| Crystal | Symmetry | Case | Method | Remark | Result |
|---|---|---|---|---|---|
| titanium monosilicide (TiSi) | Pnma | Ti-rich by 0.2 at.% | r2SCAN + dilute-defect thermodynamics | this method missed its lab check on diffusion in compounds | Q_eff (Si vacancy, ∥ c, 300 °C), formation plus migration 3.60 eV; Q_eff (Ti vacancy, ∥ c, 300 °C), formation plus migration 7.46 eV; effective activation energy for divacancy-mediated diffusion along the c axis at 300 °C (formation + migration) 5.80 eV; c-axis effective activation energy for diffusion mediated by Si interstitials at 300 °C, E_f + E_m 7.57 eV |
| hafnium monosilicide (HfSi) | Pnma | Si-rich by 0.2 at.% | RPBE + dilute-defect thermodynamics | the same calculation in r2SCAN missed its lab check on diffusion in compounds | E_a^eff (V_Si, a axis, 300 °C), formation + migration 6.70 eV; total effective activation energy Q_a for diffusion parallel to the a axis by the Hf antisite/vacancy defect pair at 300 °C, sum of formation and migration terms 13.18 eV; E_a,eff(Si_i, ∥a, 300 °C), formation plus migration 3.95 eV |
| calcium monosilicide (CaSi) | Cmcm | Ca-rich by 0.2 at.% | RPBE + dilute-defect thermodynamics | the same calculation in r2SCAN missed its lab check on diffusion in compounds; a lower path may exist | E_a^eff (V_Si, a axis, 300 °C), formation + migration 3.19 eV; total effective activation energy Q_a for diffusion parallel to the a axis by the Ca antisite/vacancy defect pair at 300 °C, sum of formation and migration terms 2.19 eV; total effective activation energy Q_a for diffusion parallel to the a axis by the Si antisite/vacancy defect pair at 300 °C, sum of formation and migration terms 7.55 eV; Q_2V,eff (∥ a, 300 °C), E_f,2V + E_m,2V 4.03 eV; E_a,eff(Si_i, ∥a, 300 °C), formation plus migration 4.05 eV |
| titanium disilicide (TiSi2) | Fddd | 0.2 at.% excess Si, axis setting a < b < c | r2SCAN + dilute-defect thermodynamics | this method missed its lab check on diffusion in compounds | Q_eff (Si vacancy, ∥ c, 300 °C), formation plus migration 4.28 eV; Q_eff (Ti vacancy, ∥ c, 300 °C), formation plus migration 4.30 eV; c-axis effective activation energy for diffusion mediated by Si interstitials at 300 °C, E_f + E_m 1.66 eV; c-axis effective activation energy for diffusion mediated by Ti interstitials at 300 °C, E_f + E_m 6.94 eV |